* La$_5$Ag$_2$Sn (I4/mcm), neutral La monovacancy (V$_{La}$) (14-fold site), 32-atom simulation cell: GGA-PBEsol electronic DOS in a window of about ±0.4 eV centered on the Fermi energy 1.311 states/eV per atom
* Hf$_4$AuZn$_3$ (Pmm2), Zr at the Hf position (Zr$_{Hf}$) (next to 2 Au, 6 Hf and 5 Zn), substitution level 1/16: MS1 electronic DOS in a window of about ±0.4 eV centered on the Fermi energy 0.865 states/eV per atom
* HfPdAgIn (F$\bar{4}$3m): LDA electronic DOS in a window of about ±0.4 eV centered on the Fermi energy 0.405 states/eV per atom
* Ba$_2$Al$_7$Ge (P$\bar{4}$m2): HSE electronic DOS in a window of about ±0.4 eV centered on the Fermi energy 0.232 states/eV per atom
* TiIr2Cu (P4/mmm), Ni substituting for Cu, 1 in 8: HISS electronic DOS in a window of about ±0.4 eV centered on the Fermi energy 0.577 states/eV per atom
* Pd$_3$AgSe$_6$ (R3), neutral Ag-on-Pd antisite (Ag$_{Pd}$) (site 1 of 3), 40-atom simulation cell: GGA-PBEsol (remark: doubtful) electronic DOS in a window of about ±0.4 eV centered on the Fermi energy 0.458 states/eV per atom
* Sr$_4$Au$_3$Bi (I4/mmm), neutral Au monovacancy (V$_{Au}$) (8-fold site), 32-atom simulation cell: r²SCAN+D4 electronic DOS in a window of about ±0.4 eV centered on the Fermi energy 0.501 states/eV per atom
* 6R-TaS$_2$ (R3m), Pd at the Ta position (Pd$_{Ta}$) (site 1 of 2), substitution level 1/8: rVV10 electronic DOS in a window of about ±0.4 eV centered on the Fermi energy 0.571 states/eV per atom
* TaW$_3$N$_4$ (Pmm2), Sn at the W position (Sn$_{W}$) (site 2 of 3), substitution level 1/12: r²SCAN+D3(BJ)+SOC electronic DOS in a window of about ±0.4 eV centered on the Fermi energy 0.334 states/eV per atom
* FeSc$_2$SiGe (Imm2): GGA-PBEsol electronic DOS in a window of about ±0.4 eV centered on the Fermi energy 0.727 states/eV per atom, enthalpy of mixing ΔH$_{mix}$ from the Immm end members FeSc$_2$Si$_2$ and FeSc$_2$Ge$_2$ 1.167 meV per atom
* RuPdSi$_4$ (R$\bar{3}$m): OFR2 electronic DOS in a window of about ±0.4 eV centered on the Fermi energy 0.371 states/eV per atom
* La$_2$BiO$_2$ (I4/mmm), Ca at the La position (Ca$_{La}$), substitution level 1/10: GGA-PBEsol electronic DOS in a window of about ±0.4 eV centered on the Fermi energy 0.169 states/eV per atom
* NbVC (Pnma): r²SCAN electronic DOS in a window of about ±0.4 eV centered on the Fermi energy 0.471 states/eV per atom
* ScPdGa (Pnma): GGA-PBEsol electronic DOS in a window of about ±0.4 eV centered on the Fermi energy 0.533 states/eV per atom
* L12 Ni$_3$Si, Sb at the Si position (Sb$_{Si}$), substitution level 1/8: r²SCAN electronic DOS in a window of about ±0.4 eV centered on the Fermi energy 0.572 states/eV per atom
* Ba$_3$Pd$_3$Cu (C2/m): r²SCAN+SOC electronic DOS in a window of about ±0.4 eV centered on the Fermi energy 0.362 states/eV per atom
* FeSi2 (P4/mmm), Be substituting for Fe, 1 in 8: PBEsol+SOC electronic DOS in a window of about ±0.4 eV centered on the Fermi energy 0.403 states/eV per atom
* hR24-WB3 (R-3m), Al substituting for B, 1 in 24: HISS electronic DOS in a window of about ±0.4 eV centered on the Fermi energy 0.079 states/eV per atom
* Pt$_2$Se$_3$ (C2/m), neutral Pt monovacancy (V$_{Pt}$) (next to 6 Se), 30-atom simulation cell: rev-vdW-DF2 electronic DOS in a window of about ±0.4 eV centered on the Fermi energy 0.464 states/eV per atom
* L12 TiPd$_3$ (Pm$\bar{3}$m): HSE (remark: doubtful: the average over energy may be far from the value at the Fermi level itself, and can even change the other way) electronic DOS in a window of about ±0.4 eV centered on the Fermi energy 0.543 states/eV per atom
* PdCu2Se4 (Imma), neutral Se vacancy (next to 2 Cu and 2 Pd), 28-atom cell: r²SCAN electronic DOS in a window of about ±0.4 eV centered on the Fermi energy 0.579 states/eV per atom
* CaAgPb$_2$ (P4/nmm): HSE electronic DOS in a window of about ±0.4 eV centered on the Fermi energy 0.395 states/eV per atom
* Ni$_5$Si$_2$ (P2/m), Au at the Ni position (Au$_{Ni}$) (11-fold site), substitution level 1/20: r²SCAN electronic DOS in a window of about ±0.4 eV centered on the Fermi energy 0.533 states/eV per atom
* La9Al3N2 (P-3m1), Cd substituting for Al (site 2 of 2), 1 in 6: r²SCAN electronic DOS in a window of about ±0.4 eV centered on the Fermi energy 0.838 states/eV per atom